First-principles data

Within GFN1-xTB (tight binding), w-BAs (under biaxial strain of +1% in the (10-10) plane, other dimensions fixed) is found to have a strain energy Es of 3.270 meV per atom and a mean biaxial stress (tension positive) of 3.922 GPa. Si7C (Pmm2) (-2.4% [010] uniaxial strain) was studied in DFT-r2SCAN, where its strain energy Es equals 6.907 meV per atom and its uniaxial stress (tension positive) equals -5.385 GPa. Within PET-MAD-S 1.6 (machine-learned potential), barium calcium silver arsenide (BaCaAg2As2) (P-3m1) (biaxially strained by -1% in the (11-20) plane) is found to have a strain energy Es of 1.651 meV per atom and a mean biaxial stress (tension positive) of -1.062 GPa. Cu3Au-type TiIr3 (biaxially strained by -2% in the (111) plane) was studied in MACE-MPA-0 (machine-learned potential), where its strain energy Es equals 26.16 meV per atom and its mean biaxial stress (tension positive) equals -15.10 GPa. magnesium cadmium zinc oxide (Mg2CdZnO4) (I-42m) (under biaxial strain of +2.4% in the (001) plane, other dimensions fixed) was studied in MACE-MPA-0+D3(BJ) (machine-learned potential), where its strain energy Es equals 10.39 meV per atom and its mean biaxial stress (tension positive) equals 5.047 GPa. Within DFT-PBEsol, GaAl3N4 (R3m) (+1% biaxial strain in the (0001) plane) is found to have a strain energy Es of 3.071 meV per atom and a mean biaxial stress (tension positive) of 4.622 GPa. Ga2TaAsO8 (Cmmm) (biaxially strained by -1.2% in the (010) plane) was studied in PET-MAD-S 1.6+D3(BJ) (machine-learned potential), where its strain energy Es equals 5.886 meV per atom and its mean biaxial stress (tension positive) equals -7.964 GPa. Within PET-MAD-S 1.6 (machine-learned potential), MnP-type PtSi (+2.25% shear, axes [010] and [100]) is found to have a strain energy Es of 0.772 meV per atom and a τ of 0.705 GPa. Al3BN2P2 (P-4m2) (+1.6% biaxial strain in the (001) plane) was studied in DFT (LDA), where its strain energy Es equals 4.591 meV per atom and its mean biaxial stress (tension positive) equals 3.611 GPa. Within GFN1-xTB (tight binding), fcc Ir (Fm-3m) (-0.8% biaxial strain in the (111) plane) is found to have a strain energy Es of 2.010 meV per atom and a mean biaxial stress (tension positive) of -3.044 GPa. hafnium sulfide (Hf2S) (P63/mmc) (biaxially strained by +1.2% in the (10-10) plane) was studied in DFT-PBEsol, where its strain energy Es equals 4.420 meV per atom and its mean biaxial stress (tension positive) equals 3.010 GPa. In2AlBN4 (I-4) (-1% [110] uniaxial strain) was studied in DFT-PBEsol, where its strain energy Es equals 0.972 meV per atom and its uniaxial stress (tension positive) equals -2.645 GPa. Within DFT-PBEsol, pyrochlore Lu2Ti2O7 (+0.5% [001] uniaxial strain) is found to have a strain energy Es of 0.263 meV per atom and a uniaxial stress (tension positive) of 1.503 GPa. Within PET-MAD-S 1.6 (machine-learned potential), CsKZrF6 (P312) (-3% biaxial strain in the (10-10) plane) is found to have a strain energy Es of 2.142 meV per atom and a mean biaxial stress (tension positive) of -0.546 GPa. rock-salt InAs (-4.5% uniaxial deformation along [110], cell otherwise fixed) was studied in DFT-r2SCAN (remark: doubtful), where its strain energy Es equals 20.30 meV per atom. Within PET-OMat-S+D3(BJ) (machine-learned potential), magnesium cadmium telluride (Mg2Cd3Te5) (R3m) (biaxially strained by -1% in the (10-10) plane) is found to have a strain energy Es of 1.042 meV per atom and a mean biaxial stress (tension positive) of -0.507 GPa. Te (P3121) (+1% uniaxial deformation along [0001], cell otherwise fixed) was studied in PBEsol+D3(BJ) (remark: doubtful: it relaxed to a cell whose proportions differ from the given one's by over 8%), where its strain energy Es equals 1.040 meV per atom and its uniaxial stress (tension positive) equals 1.016 GPa. cerium iron germanide (CeFeGe3) (I4mm) (+2% [001] uniaxial strain) was studied in DFT (LDA), where its strain energy Es equals 2.626 meV per atom and its uniaxial stress (tension positive) equals 2.945 GPa. brookite TiO2 (Pbca) (-1.6% uniaxial strain along [001]) was studied in DFT-PBEsol, where its strain energy Es equals 1.811 meV per atom and its uniaxial stress (tension positive) equals -3.392 GPa. Within DFT-r2SCAN, magnesium zinc oxide (MgZn2O3) (I4/mmm) (under biaxial strain of +2.25% in the (001) plane, other dimensions fixed) is found to have a strain energy Es of 11.19 meV per atom and a mean biaxial stress (tension positive) of 7.834 GPa. β-Ga2O3 (C2/m) (under biaxial strain of +2.4% in the (100) plane, other dimensions fixed) was studied in GFN1-xTB (tight binding), where its strain energy Es equals 9.390 meV per atom and its mean biaxial stress (tension positive) equals 5.141 GPa. Within r2SCAN+D3(BJ), wurtz-kesterite Cu2ZnSiS4 (biaxially strained by +1.2% in the (100) plane) is found to have a strain energy Es of 2.186 meV per atom and a mean biaxial stress (tension positive) of 1.642 GPa. Ag2CdI4 (I-42m) (-1.2% biaxial strain in the (100) plane) was studied in vdW-DF-cx, where its strain energy Es equals 0.554 meV per atom and its mean biaxial stress (tension positive) equals -0.229 GPa. Within PET-MAD-S 1.6 (machine-learned potential), hexagonal TiB2 (under biaxial strain of +2.4% in the (10-10) plane, other dimensions fixed) is found to have a strain energy Es of 15.25 meV per atom and a mean biaxial stress (tension positive) of 11.56 GPa.